DFT results

* H/Si(110) at a coverage of one H on every top-layer Si atom, etch step (*Si)(*SiH)2SiH + CF2(g) → (*Si)(*SiH)SiH-CF2-*SiH (CF2 inserting into the Si-Si chain bond), computational cell spanning 1.25 nm² in the surface plane: rev-vdW-DF2//r2SCAN+rVV10 (remark: not checked against measurements) binding energy of the reactant to the surface (negative if bound) -0.15 eV, product energy relative to the separated reactants -1.47 eV
* α-cristobalite SiO$_{2}$ cut along the (101) plane and hydroxylated to 4.9 Q³ Si–OH groups per nm², etch step (*O)3Si(CH3) + HCl(g) → (*O)2SiCl(CH3) + *OH (HCl breaking the Si-O back bond), computational cell spanning 1.63 nm² in the surface plane: r2SCAN+rVV10 (remark: not checked against measurements) binding energy of the reactant to the surface (negative if bound) -0.48 eV, product energy relative to the separated reactants 0.11 eV, reaction energy from separated reactants to product at the most favorable site found 0.03 eV